First-principles data

| Compound | System | Theory | Remark | Result |
|---|---|---|---|---|
| amorphous ZrO2 on amorphous Al2O3 | interstitial H (charge -1; 2.0 Å into the amorphous Al2O3 from the interface; nearest its centre are H at 0.0 Å, Al at 1.6 Å and Al at 2.0 Å) in a stack | PBEsol on HSE06 geometries | atoms' shifts narrowly missed their lab check; one small model of the interface; includes a wider rearrangement of the stack | initial-state Al 2p XPS shift produced by the defect at a single atomic site 2.7 Å from its center -0.58 eV; defect-induced O 1s XPS binding energy shift in the initial-state approximation, averaged over 2 atoms located 2.7 Å from the center of the defect -0.45 eV; initial-state O 1s XPS shift produced by the defect at a single atomic site 2.9 Å from its center -0.13 eV; initial-state Al 2p XPS shift produced by the defect at a single atomic site 3.0 Å from its center -0.64 eV; initial-state O 1s XPS shift produced by the defect at a single atomic site 3.1 Å from its center -0.15 eV; initial-state Al 2p XPS shift produced by the defect at a single atomic site 3.1 Å from its center 0.01 eV |
| amorphous InGaZn4O7 with an amorphous Al2O3 overlayer | O vacancy (charge +2; 5.1 Å into the amorphous Al2O3 from the interface; nearest its centre are Al at 1.8 Å, O at 1.9 Å and O at 2.1 Å) in a stack | PBEsol on HSE06 geometries | atoms' shifts narrowly missed their lab check; one small model of the interface; includes a wider rearrangement of the stack | initial-state Al 2p XPS shift produced by the defect at a single atomic site 3.5 Å from its center 0.91 eV; initial-state O 1s XPS shift produced by the defect at a single atomic site 3.5 Å from its center 0.58 eV; initial-state Al 2p XPS shift produced by the defect at a single atomic site 3.6 Å from its center 1.17 eV; initial-state O 1s XPS shift produced by the defect at a single atomic site 3.6 Å from its center 0.70 eV; initial-state Al 2p XPS shift produced by the defect at a single atomic site 3.7 Å from its center 0.83 eV |
| amorphous InGaZnO4 with an amorphous Al2O3 overlayer | O vacancy (charge 0; 5.1 Å into the amorphous Al2O3 from the interface; nearest its centre are Al at 1.5 Å, Al at 2.0 Å and Al at 2.1 Å) in a stack | PBEsol on HSE06 geometries | atoms' shifts narrowly missed their lab check; one small model of the interface | initial-state Al 2p XPS shift produced by the defect at a single atomic site 1.5 Å from its center -0.06 eV; initial-state Al 2p XPS shift produced by the defect at a single atomic site 2.0 Å from its center 0.22 eV; initial-state contribution to the defect-induced Al 2p binding-energy shift ΔE_B of an individual atom 2.1 Å from the defect center (algebraically lower of 2 distinct shifts at that distance) 0.06 eV; defect-induced Al 2p core-level binding energy shift (initial-state approximation, single atom at 2.1 Å from the defect centre, higher-valued of 2 groups there) 0.17 eV; initial-state O 1s XPS shift produced by the defect at a single atomic site 2.4 Å from its center 0.39 eV; initial-state O 1s XPS shift produced by the defect at a single atomic site 2.5 Å from its center 0.39 eV |
| amorphous SiO2 with an amorphous Al2O3 overlayer | O vacancy with added F (charge +1; 0.3 Å into the amorphous Al2O3 from the interface; nearest its centre are F at 0.0 Å, Si at 1.6 Å and Al at 2.0 Å) in a stack | PBEsol on HSE06 geometries | atoms' shifts narrowly missed their lab check; one small model of the interface; includes a wider rearrangement of the stack | defect-induced Al 2p core-level binding energy shift (initial-state approximation, single atom at 3.4 Å from the defect centre, higher-valued of 2 groups there) 0.85 eV; initial-state O 1s XPS shift produced by the defect at a single atomic site 3.8 Å from its center 0.19 eV; initial-state Si 2p XPS shift produced by the defect at a single atomic site 3.8 Å from its center 0.75 eV; initial-state Al 2p XPS shift produced by the defect at a single atomic site 3.9 Å from its center 0.99 eV |